Computed values

compound, space group, case, theory, remark, quadrupole coupling eQVzz/h of ⁶⁷Zn [MHz], net spin on the atom (in its Voronoi cell) [electrons]
wurtzite ZnO, P6_3mc, "Mn atom occupying a Zn lattice site (Mn_Zn), charge +1, spin 2, about Cs symmetry, nucleus: Zn with 4 O at 1.95 to 2.00 Å, 3.28 Å from the atom with the most spin", DD-PBE0 on HSE06 geometries, -, 11.2, 0.005
InGaZnO4, P2/m, "pair made of F at an interstitial site and a Sn atom occupying a Ga lattice site (F_i–Sn_Ga), Ga and Zn ordered in rows, charge +1, spin 1/2, about Cs symmetry, nucleus: Zn with 4 O at 1.96 to 1.99 Å, 3.53 Å from the atom with the most spin, mean of 2 alike", DD-PBE0 on HSE06 geometries, -, 7.91, 0.004
diamond cubic Si, -, "pair made of a Zn substitutional and a Ge substitutional (Zn_Si–Ge_Si), charge -1, spin 1/2, about Cs symmetry, nucleus: Zn with 3 Si at 2.35 Å and 1 Ge at 2.55 Å, part of the defect, 2.55 Å from the atom with the most spin", r²SCAN on HSE06 geometries, sensitive to the k-mesh, 36.7, 0.111